Simulation summary

trigonal H8TiP2F6 [P-3m1] / DFT-LDA (remark: doubtful) / directionally averaged hole effective mass (harmonic mean): 8.177 m_e
rhombohedral GeBr3 [R-3] / rev-vdW-DF2 / directionally averaged hole effective mass (harmonic mean): 1.697 m_e
rhombohedral Hg2CdMgTe4 [R3m] / r2SCAN meta-GGA / directionally averaged hole effective mass (harmonic mean): 0.089 m_e / shear modulus (VRH average): 13.86 GPa / Young's modulus E in the Hill approximation: 37.24 GPa / second-order elastic constant C11: 62.76 GPa / second-order elastic constant C12: 30.73 GPa
PbCd2HgSe4 [Ama2] / r2SCAN meta-GGA / directionally averaged hole effective mass (harmonic mean): 0.812 m_e / energy per atom referenced to the I-42m atomic arrangement: 0.461 meV per atom
monoclinic C10H6O6 [C2/c] / SOGGA11 (remark: doubtful) / directionally averaged hole effective mass (harmonic mean): 5.021 m_e
rhombohedral NbLi7O6 [R3], -1% (11-20) biaxial strain / DFT-LDA (remark: doubtful: the differences between the cells may be largely numerical noise or rounding) / directionally averaged hole effective mass (harmonic mean): 1.166 m_e
monoclinic FeLiBr2I2 [C2], +0.75% (001) biaxial strain / HSE06 hybrid DFT / directionally averaged hole effective mass (harmonic mean): 2.632 m_e / max. atomic spin moment ms: 3.962 μB / strain energy: 0.116 meV per atom / direction-averaged in-plane stress σip (positive for tension): 0.070 GPa
tetragonal MgAg2GeS4 [I-42m] / DFT (PBEsol) / directionally averaged hole effective mass (harmonic mean): 2.869 m_e
orthorhombic Ge2H6O2S [Cmcm] / r²SCAN+D3(BJ) / directionally averaged hole effective mass (harmonic mean): 1.444 m_e
V2MoO8 [Cmm2], -0.75% uniaxial strain along [100] / PBEsol+U / directionally averaged hole effective mass (harmonic mean): 1.964 m_e / strain energy: 0.553 meV per atom / uniaxial stress (tension positive): -1.789 GPa
PbMg2As2O8 [R-3] / r2SCAN meta-GGA (remark: doubtful) / directionally averaged hole effective mass (harmonic mean): 2.537 m_e
orthorhombic WBi2O6 [Aea2], -2% (100) biaxial strain / DFT (PBEsol) / directionally averaged hole effective mass (harmonic mean): 4.969 m_e / strain energy: 4.636 meV per atom / direction-averaged in-plane stress σip (positive for tension): -2.795 GPa